Calculations on Te3Se (space group P4/mmm) with r2SCAN+rVV10 yield a n(Te 5s) per atom summed over filled states of 1.9, a tellurium 5s band centre (filled states only, Fermi level at zero) of -11.67 eV, a n(Te 5p) per atom summed over filled states of 3.9, a tellurium 5p band centre (filled states only, Fermi level at zero) of -3.52 eV, a n(Se 4p) per atom summed over filled states of 4.2 and a selenium 4p band centre (filled states only, Fermi level at zero) of -3.41 eV. Calculations on cubic NaGdRhH6 (space group F-43m, #216) with r2SCAN yield an imaginary part of the dielectric constant due to interband transitions at 3 eV of 1.4 and an imaginary part of the dielectric constant due to interband transitions at 5 eV of 6.2. With r2SCAN, we obtain for orthorhombic Pd4In3Ga4 (space group Immm, #71) a V/N of 17.8 Å³/atom. With r2SCAN, we obtain for hexagonal dinickel germanide (space group P-62m, #189) a closest Ni–Ge contact distance of 2.32 Å. Calculations on monoclinic Rb2Rh2USe6 (space group C2/m, #12) with r2SCAN+rVV10 shifted to the HSE06 gap yield a calculated excess of the optical onset over the energy gap of 0.19 eV, a direct absorption onset at α = 10 μm⁻¹ of 2.40 eV, an α at 589 nm (direct transitions only) of 1.7 per μm and a photovoltaic efficiency limit of a 0.5 μm film from direct optical transitions of 22.7 %. With r2SCAN, we obtain for the 119Sn Mössbauer spectrum of ZrTiSnC (space group P-3m1) a δ(Sn) relative to CaSnO3 or SnO2 of 2.07 mm/s, a QS(Sn) of 2.56 mm/s, a tin electric field gradient (V_zz) of -30.8 ×10²¹ V/m² and a η_Q(Sn) of 0.00. Calculations on RbOsCl2F6 (space group Pmmn) with r2SCAN+rVV10 yield a Cl quadrupolar coupling constant C_Q (absolute value) of 110 MHz and a highest Cl NQR frequency of 55.2 MHz. Calculations on hexagonal LiTlSeO4 (space group P63, #173) with r2SCAN yield a lithium electric field gradient (V_zz) of 0.056 ×10²¹ V/m², a η_Q(Li) of 0.00, a Li quadrupolar coupling constant C_Q (absolute value) of 0.054 MHz, a highest Li NQR frequency of 0.027 MHz, a thallium electric field gradient (V_zz) of -4.76 ×10²¹ V/m² and a η_Q(Tl) of 0.00. Calculations on monoclinic K2BaSn2S4 (space group C2/m, #12) with r2SCAN + spin-orbit coupling yield a SOC-corrected r2SCAN band gap of 1.02 eV. With HSE06, we obtain for Ca3LuTi4O12 (space group Pm) a maximum absolute local magnetic moment on Ti (atomic-sphere integration) of 0.19 μ_B. With r2SCAN+rVV10, we obtain for rhombohedral La7CoCl12 (space group R-3, #148) a calculated VBM–CBM gap of 0.28 eV. With r2SCAN, we obtain for orthorhombic SrYAgSe2S (space group Cmcm, #63) a bulk elastic modulus of 53 GPa. With r2SCAN, we obtain for tetragonal Au3InSn2 (space group I4/mmm, #139) an unscreened Drude plasma frequency ħω_p of 9.15 eV, a lowest bulk plasmon energy of 10.20 eV, a −ε_1/ε_2 at 633 nm of 1.5, an α_s (opaque sample) of 14 %, a visible light transmission (VLT) through a 10 nm film of 17 % and an energy width ΔE of the hyperbolic window of 0.00 eV. With r2SCAN+rVV10, we obtain for trigonal SrMg5Sb4 (space group P-3m1, #164) a C11 of 80.1 GPa, a C12 of 36.8 GPa, a C13 of 22.6 GPa, a C33 of 81.3 GPa, a C44 of 20.3 GPa and a C14 of -4.4 GPa. Calculations on monoclinic Ta5Cr (space group C2/m, #12) with r2SCAN + spin-orbit coupling yield a magneto-crystalline anisotropy energy density K_MCA of 0.27 MJ/m³ and an anisotropy energy E_ani of 0.17 meV per magnetic atom. With r2SCAN+rVV10, we obtain for orthorhombic TiNbO4(OH) (space group Pnma, #62) an in-plane electron effective mass of 1.3 m_e, an electron density-of-states effective mass of 4.2 m_e, an effective DOS N_c (T = 300 K) of 2.2e+20 per cm³, an energy difference between the first and second conduction bands of 0.00 eV, an effective mass of holes of 5.8 m_e and an in-plane hole mass of 4.5 m_e. With r2SCAN+rVV10, we obtain for GaPH4Cl4 (space group I41/a) an E_f of -0.78 eV per atom. With r2SCAN, we obtain for monoclinic Rb3K2PuO6 (space group C2/m, #12) a V/N of 19.0 Å³/atom. With r2SCAN, we obtain for Ba2Al3Si2 (space group C2/m) a barium 5d density of states at the Fermi energy per eV per barium atom of 0.39, an aluminum 3p density of states at the Fermi energy per eV per aluminum atom of 0.20 and a silicon 3p density of states at the Fermi energy per eV per silicon atom of 0.39. Calculations on trigonal CaGa2Ge2 (space group P-3m1, #164) with r2SCAN yield a worst-axis ρ_0λ of 70.2 ×10⁻¹⁶ Ω m². With r2SCAN, we obtain for tetragonal Na4PuO5 (space group I4/m, #87) a V/N of 12.8 Å³/atom. With r2SCAN, we obtain for Pt4Zn3In (space group I4/mmm) a reflectance at a wavelength of 450 nm of 45 %, a reflectance at a wavelength of 550 nm of 51 %, a reflectance at a wavelength of 633 nm of 57 % and a reflectance at a wavelength of 650 nm of 58 %. With r2SCAN, we obtain for monoclinic Mg3Pd7Si4 (space group C2/m, #12) a worst-axis ρ_0λ of 19.2 ×10⁻¹⁶ Ω m². Calculations on Zr3Zn4Al2 (space group C2/m) with r2SCAN yield an imaginary part of the dielectric constant due to interband transitions at 3 eV of 12 and an imaginary part of the dielectric constant due to interband transitions at 5 eV of 12.